Calculated properties

strained cells' stresses (r2SCAN+U) predicts that CuAuO<sub>2</sub> in P2<sub>1</sub>/c (temperature: 600, bands: hse06, carriers: electrons, doping: 19) has a P-wave modulus M as provided to AMSET of 105 GPa.
HSE gives BiCd<sub>2</sub>BF<sub>4</sub> in I-4 a calculated band gap of 1.5 eV.
phonons alone in r2SCAN, at 300 K gives TiGaSi in Cmcm (spin-orbit: if heavy) a phonon-limited electrical resistivity at 300 K (r2SCAN, including any spin-orbit correction) of 20.08 uOhm cm and an electron MFP at 300 K (r²SCAN, incl. SOC correction if any) of 7.7 nm.
r²SCAN predicts that IrPTe in P2<sub>1</sub>3 (temperature: 300) has a lattice contribution to the c-axis thermal conductivity at 300 K from Boltzmann transport theory at the r2SCAN level of 36.27 W/(m K) and a r2SCAN isotope effect P = (κ<sub>pure</sub> − κ<sub>nat</sub>)/κ<sub>nat</sub> on the lattice thermal conductivity at 300 K of 7.6 %.
a learned potential, Reuss's bound at 300 K, on a structure that the potential relaxed and DFT didn't gives Zr<sub>6</sub>Co<sub>16</sub>As<sub>7</sub> in Fm-3m a bulk modulus in the Reuss approximation at 300 K computed with a machine-learned force field of 190.3 GPa.
r²SCAN gives NaCl-type GaN a ΔE<sub>f</sub> of -0.2 eV/atom. In the lab, GaN (P63mc) shows a formation enthalpy of -37.7 kcal/mol, or -0.817 eV/atom (N2 equilibrium pressure).
r²SCAN predicts that the (11-20) facet of TlGe<sub>2</sub>PTe<sub>4</sub> in R3m has a surface energy σ of 0.3 J/m2.
HSEsol predicts that MgSnAsP in I212121 has a static dielectric constant of 11.